We ran PBEsol on HSE06 geometries on Al on Hf's site next to W on Hf's site in monoclinic HfO2 (P21/c) (charge -2, spin 3/2, about C1 symmetry, nucleus: Al with 6 O at 1.86 to 2.18 Å, part of the defect, 3.79 Å from the atom with the most spin) (remark: the isotropic part lacks core polarization) and found that its isotropic ²⁷Al hyperfine coupling a is 8.72 MHz and its axial ²⁷Al hyperfine coupling b (A∥ = a + 2b) is 0.50 MHz.
When a magnesium–boron defect pair (Mg_{Al}–B_{Al}) in 2H-aluminum nitride (charge 0, spin 1/2, about Cs symmetry, nucleus: Al with 4 N at 1.89 to 1.90 Å, 4.6 Å from the atom with the most spin, mean of 2 alike) is calculated with r2SCAN on HSE06 geometries (remark: the isotropic part lacks core polarization), the isotropic ²⁷Al hyperfine coupling a is 4.38 MHz and the axial ²⁷Al hyperfine coupling b (A∥ = a + 2b) is 1.25 MHz.
We ran PBEsol on HSE06 geometries on a zinc–hafnium defect pair (Zn_{Al}–Hf_{Al}) in α-aluminum oxide (No. 167) (charge -1, spin 1/2, about C1 symmetry, nucleus: Al with 6 O at 1.78 to 2.01 Å, 3.63 Å from the atom with the most spin) (remark: the isotropic part lacks core polarization) and found that its isotropic ²⁷Al hyperfine coupling a is 61.6 MHz and its axial ²⁷Al hyperfine coupling b (A∥ = a + 2b) is 1.28 MHz.
When an aluminum–aluminum defect pair (Al_{In}–Al_{In}) in bixbyite indium(III) oxide (No. 206) (charge +1, spin 1/2, on the In site with 6 O at a mean 2.18 Å and the In site with 6 O at a mean 2.19 Å, about C1 symmetry, nucleus: Al with 5 O at 1.84 to 1.95 Å, part of the defect, 2.85 Å from the atom with the most spin) is calculated with DD-PBE0 on HSE06 geometries (remark: the isotropic part lacks core polarization), the isotropic ²⁷Al hyperfine coupling a is -2.92 MHz and the axial ²⁷Al hyperfine coupling b (A∥ = a + 2b) is 0.52 MHz.
When Al on Zr's site next to W on Hf's site in HfZrO4 (Pc) (polar orthorhombic phase, Hf and Zr in alternate (001) planes, charge -3, spin 1, about C1 symmetry, nucleus: Al with 6 O at 1.83 to 2.09 Å, part of the defect, 3.66 Å from the atom with the most spin) is calculated with HSE06 (remark: the isotropic part lacks core polarization), the isotropic ²⁷Al hyperfine coupling a is 13.1 MHz and the axial ²⁷Al hyperfine coupling b (A∥ = a + 2b) is 0.87 MHz.
When Al on Ga's site next to Zn on Ga's site in wurtzite GaN (P63mc) (charge 0, spin 1/2, about C1 symmetry, nucleus: Al with 4 N at 1.86 to 1.91 Å, part of the defect, 3.83 Å from the atom with the most spin) is calculated with DD-PBE0 on HSE06 geometries (remark: the isotropic part lacks core polarization), the isotropic ²⁷Al hyperfine coupling a is -2.51 MHz and the axial ²⁷Al hyperfine coupling b (A∥ = a + 2b) is 0.22 MHz.